With DFT (r2SCAN), we obtain for AgCuZnGeTe4 (I-4) a ΔHf of -0.21 eV/atom.
Calculations on Ti2NiSi2 (C2/m) with DFT (r2SCAN) yield a particle elongation (Gibbs–Wulff construction) of 1.06, a flatness of the equilibrium crystal shape of 1.05, an area fraction of the dominant facet family in the Wulff shape of 13.7 %, an area-averaged γ of the equilibrium crystal shape (ECS) of 2.12 J/m2, a nanoparticle formation energy (size 5 nm) of -0.576 eV/atom and a Wulff shape sphericity Ψ of 0.96.
With hybrid DFT (HSE06), we obtain for rhombohedral Sb3AsTe6 (R3m, rhombohedral) a computed lowest direct bandgap of 0.43 eV.
With DFT (r2SCAN), we obtain for rhombohedral WNb2Ba4O12 (R3m, rhombohedral) an ε∞ (r2SCAN) of 4.60.
With RPBE, we obtain for tetragonal Pd4LaAs2 (P42/mnm, tetragonal) (remark: +0.25 eV on another face) a RPBE adsorption energy difference E_ads(H) − E_ads(O) of -0.26 eV.
With DFT (r2SCAN), we obtain for D023-ZrGa3 (I4/mmm) a shear modulus μ of 77 GPa and a modulus of elasticity in tension of 187 GPa.
Calculations on orthorhombic IrNiZr (Imma, orthorhombic) (slab: large) with RPBE (remark: −2.58 eV and −1.99 eV on other faces) yield a RPBE-calculated oxygen adsorption energy ΔE_O* of -1.66 eV.
Calculations on monoclinic Sn15Ti8CaO32 (Cm, monoclinic) with r²SCANh yield a ΔHf of -2.27 eV/atom.
Calculations on a Vac_Se× center in tetragonal AgKSe (P4/nmm, tetragonal) with hybrid DFT (HSE06) yield a M_tot(with vacancy) − M_tot(pristine) of 0.00 μB.
Calculations on monoclinic BeZnSi2N4 (Pc, monoclinic) with DFT (r2SCAN) yield a hydrogenic donor ionization energy ED of 76.2 meV, an aB* of a hydrogen-like donor of 10.3 Å and a static relative permittivity εr screening a point charge of 9.1.
With DFT (r2SCAN), we obtain for monoclinic CoCuLi2O4 (P2/m, monoclinic) a volume per atom of 8.2 Å³ per atom.
Calculations on hexagonal Al2Ni3Ca (P6/mmm, hexagonal) with r²SCAN+rVV10 yield a volume per atom of 14.8 Å³ per atom.
With DFT (r2SCAN), we obtain for the (2 1 0) surface of orthorhombic FeWB (Pnma, orthorhombic) a specific surface energy of 3.10 J/m2.
With DFT (r2SCAN), we obtain for the (2 1 1) surface of tetragonal Sn2Ni2Th (P4/nmm, tetragonal) (no spin) a specific surface energy of 1.34 J/m2.
Calculations on the (30-32) surface of hexagonal Cu2Si (P-62m, hexagonal) with DFT (r2SCAN) yield a specific surface energy of 0.90 J/m2.
With DFT (r2SCAN), we obtain for the (1 0 1) surface of monoclinic Ti5Te (C2/m, monoclinic) a specific surface energy of 1.44 J/m2.